1. tetragonal CuSb2Sn [I-42d, No. 122], under 4.5 GPa pressure: r2SCAN density of electronic states g(E) within roughly 0.2 eV on either side of the Fermi level 0.468 states/eV per atom